Formula; System; Functional; Remark; Result
Cu (111), bare; reaction Mo(PhEt)2 → MoC8H10* + C8H10* (Mo(PhEt)2 = bis(ethylbenzene)molybdenum), 1.48 nm² periodic slab, gas held at 10 Pa; transition-state theory on optB88-vdW//r²SCAN+rVV10; "r2SCAN+rVV10 missed its lab check on sticking probabilities; crowded by its periodic images; the adsorbed molecule is an ion; the path was followed in a higher electronic state; the saddle may be that of another motion; with estimated vibrations"; "Arrhenius activation energy at 250 °C, relative to the adsorbed state 1.52 eV; log10 of the first-order rate constant for reaction of the adsorbed species, in s⁻¹, at 250 °C -1.8"
amorphous HfO2 surface bearing 6.7 OH groups per nm²; "reaction O-H* + GaMe3 → O-GaMe2* + CH4 (GaMe3 = trimethylgallium) at a full inhibitor layer of butanethiol (bound by BuSH + OH* → C4H9S* + H2O; 3.3 per nm²), 1.19 nm² periodic slab, gas held at 10 Pa"; transition-state theory on HSE06-D3(BJ)//r²SCAN+rVV10; "not checked against measurements; one patch of a glass that a learned potential made; with estimated vibrations"; "Arrhenius activation energy at 250 °C, relative to the adsorbed state 1.22 eV; log10 of the first-order rate constant for reaction of the adsorbed species, in s⁻¹, at 250 °C 1.4; decadic logarithm of the reverse reaction rate constant, k in s⁻¹, at 250 °C -0.7; −kB d ln k_des/d(1/T) of the gaseous product at 250 °C 0.11 eV; decadic logarithm of the rate constant for release of the gaseous product from the surface in s⁻¹ at 250 °C 11.5; log10 of the reactive sticking coefficient at 250 °C -8.7"
bare Ru(0001); "reaction HfCl4 → HfCl3* + Cl* at a full inhibitor layer of butylsilane (bound by SiH3(nBu) → SiC4H10* + H2; 6.3 per nm²), less one molecule per cell,, 1.57 nm² cell, gas at 10 Pa"; transition-state theory on r²SCAN+rVV10; "not checked against measurements; from a constrained structure, not a true saddle; the inhibitors move aside, over an unknown barrier; the reference layer relaxed to a lower form; the top may be a constrained point on the way into the layer; with estimated vibrations"; "Arrhenius activation energy at 250 °C, relative to the adsorbed state 2.27 eV; log10(A / s⁻¹) for the reaction from the adsorbed state at 250 °C 12.4; log10 of the first-order rate constant for reaction of the adsorbed species, in s⁻¹, at 250 °C -9.5; decadic logarithm of the reverse reaction rate constant, k in s⁻¹, at 250 °C -0.6; log10 of the gross forward rate per site in s⁻¹ at 250 °C, not corrected for the reverse reaction -19.3"
clean TiN (100) facet; "reaction SiH3(NSi2H6) → SiH2(NSi2H6)* + H* at a full inhibitor layer of aniline (bound by aniline → C6H6N* + ½ H2; 4.5 per nm²), 1.78 nm² periodic slab, gas held at 10 Pa"; transition-state theory on optB88-vdW//r²SCAN+rVV10; "not checked against measurements; its electronic state is in doubt; with estimated vibrations"; "Arrhenius activation energy at 250 °C, relative to the adsorbed state 1.83 eV; log10 of the first-order rate constant for reaction of the adsorbed species, in s⁻¹, at 250 °C -9.1"
W (110), bare; "reaction Al(iBu)3 → C12H26Al* + H* (by C-H scission; Al(iBu)3 = triisobutylaluminium) at a full inhibitor layer of (dimethylamino)trimethylsilane (bound by SiMe3(NMe2) → SiC5H14N* + ½ H2; 2.0 per nm²), 1.48 nm² periodic slab, gas held at 10 Pa"; transition-state theory on rev-vdW-DF2//r²SCAN+rVV10; "not checked against measurements; the inhibitors move aside, over an unknown barrier; with estimated vibrations"; "Arrhenius activation energy at 250 °C, relative to the adsorbed state 1.40 eV; log10 of the first-order rate constant for reaction of the adsorbed species, in s⁻¹, at 250 °C -1.7; decadic logarithm of the reverse reaction rate constant, k in s⁻¹, at 250 °C 3.2; log10 of the reactive sticking coefficient at 250 °C -15.2"
β-phase Si3N4 (0001) facet with areal densities [Si-H] = 6.0 nm⁻² and [NH] = 6.0 nm⁻²; reaction Ru(dmbd)(CO)3 → Ru(dmbd)(CO)2* + CO (Ru(dmbd)(CO)3 = tricarbonyl(2,3-dimethylbutadiene)ruthenium), 1.50 nm² periodic slab, gas held at 10 Pa; transition-state theory on rev-vdW-DF2//r²SCAN+rVV10; this method missed its lab check on sticking probabilities; "Arrhenius activation energy at 250 °C, relative to the adsorbed state 2.29 eV; log10 of the first-order rate constant for reaction of the adsorbed species, in s⁻¹, at 250 °C -7.8; decadic logarithm of the reverse reaction rate constant, k in s⁻¹, at 250 °C 9.0; log10 of the reactive sticking coefficient at 250 °C -21.7"
amorphous WO3 with 4.1 OH/nm² (model of the native oxide on W); "reaction O-H* + HfCl4 → O-HfCl3* + HCl at a full inhibitor layer of trimethoxy(propyl)silane (bound by Si(nPr)(OMe)3 + H* → SiC5H13O2* + CH4O; 2.0 per nm²), less one molecule per cell,, 1.46 nm² periodic slab, gas held at 10 Pa"; transition-state theory on HSE06-D3(BJ)//r²SCAN+rVV10; "not checked against measurements; an unconfirmed saddle; one patch of a glass that a learned potential made; with estimated vibrations"; "Arrhenius activation energy at 250 °C, relative to the adsorbed state 1.34 eV; log10 of the first-order rate constant for reaction of the adsorbed species, in s⁻¹, at 250 °C 0.2; log10 of the reactive sticking coefficient at 250 °C -2.0"
Co (0001), bare; "reaction CoCp2 → C10H9Co* + H* (by C-H scission; CoCp2 = bis(cyclopentadienyl)cobalt) at a full inhibitor layer of butanethiol (bound by BuSH → C4H9S* + ½ H2; 6.1 per nm²), less one molecule per cell,, 1.47 nm² periodic slab, gas held at 10 Pa"; transition-state theory on r²SCAN+rVV10; "not checked against measurements; a higher saddle may lie on the way; an unconfirmed saddle; with estimated vibrations"; "Arrhenius activation energy at 250 °C, relative to the adsorbed state 1.23 eV; log10(A / s⁻¹) for the reaction from the adsorbed state at 250 °C 11.2; log10 of the first-order rate constant for reaction of the adsorbed species, in s⁻¹, at 250 °C -0.6; decadic logarithm of the reverse reaction rate constant, k in s⁻¹, at 250 °C 8.1; log10 of the reactive sticking coefficient at 250 °C -13.1"